Calculated properties

crystal; case; theory; work function φ [eV]
FeBr₂; sheet, bilayer, parallel stacking, Br over Br; LDA; 5.3